Simulation summary

## Σ3 (112)[1-10] symmetric tilt grain-boundary diffusion of interstitial F in CsCl-type IrAl
r²SCAN results
remark: not checked against measurements
defect segregation energy, E_seg, from the IrAl bulk to the boundary (negative for attraction): -2.21 eV